[GGA-PBEsol] Zr2NbVO8F2 [Cm, #8] (remark: doubtful): electron effective mass = 1.88 m₀
[r²SCAN] SrInAlTe4 [P4/nbm, #125]: electron effective mass = 0.24 m₀
[GGA-PBEsol] SrYAgSTe2 [Cmcm]: electron effective mass = 0.51 m₀
[GGA-PBEsol] Cs3RbBa4As2Sb2 [I4mm, #107]: electron effective mass = 0.27 m₀
[r2SCAN+SOC] SrHN [I4mm, #107]: electron effective mass = 0.32 m₀
[AM05] Rb2Cd2SSe2 [C2/m, #12]: electron effective mass = 0.21 m₀
[GGA-PBEsol] Ga4AlP3As2 [R3m] (remark: doubtful): electron effective mass = 0.15 m₀
[BEEF-vdW] PbBi2S4 [R-3m, #166]: electron effective mass = 0.25 m₀
[HSE] KSrBi [P63/mmc, #194] (remark: doubtful: the gap is so narrow that the bands may be inverted): electron effective mass = 0.06 m₀
[HISS] Sn2PtS4Se2 [Cm, #8] (remark: doubtful): electron effective mass = 1.22 m₀
[HISS] SrSn2Te3 [P-3m1, #164]: electron effective mass = 0.19 m₀
[HSE] KRhTe2 [P-3m1, #164]: electron effective mass = 0.27 m₀